| compound | symmetry | system | functional | remark | result |
|---|---|---|---|---|---|
| MgPt2In3 | R3m, #160 | neutral Mg vacancy (V_Mg), 24-atom cell, μi = μi(pure element) | DFT-r2SCAN | doubtful: it includes the strain energy of another functional's geometry | formation energy 2.32 eV |
| Ta2Nb2AsP3 | Cm, #8 | neutral As-on-P antisite defect (As_P) (site 2 of 3), 24-atom cell, μi = μi(pure element) | PET-OMat-S (machine-learned potential) | - | formation energy 0.84 eV |
| CdZn5S3Se3 | P3m1, #156 | P on the S site (P_S) (site 2 of 3), site fraction 1/9 | DFT-r2SCAN | doubtful: the moment doesn't fit the electron count, so bands are partly filled on this k-mesh | computed largest gap near EF 1.437 eV; computed energy separation between the highest filled and lowest empty states 0.000 eV |
| LaYO3(11-20) | P3m1, #156 | thickness t = 7.6 Å | LAK | - | VBM depth below vacuum 4.43 eV |
| In2Ga2AlP5(11-20) | R3m, #160 | thickness t = 7.9 Å | DFT-r2SCAN | - | surface energy 0.77 J/m2 |
| tsumoite (BiTe) | - | - | HSE03 | - | computed energy separation between the highest filled and lowest empty states 0.065 eV |
| Hf3Ge3N8 | R3 | S substituting for N (next to 3 Ge), 1 in 16 | DFT-PBEsol | doubtful: it includes the strain energy of another functional's geometry | ΔE_sub 0.08 eV |
| InGa3P4 | Cm | (010) surface, 5.9 Å film | MACE-MPA-0 (machine-learned potential) | - | surface energy 0.65 J/m2 |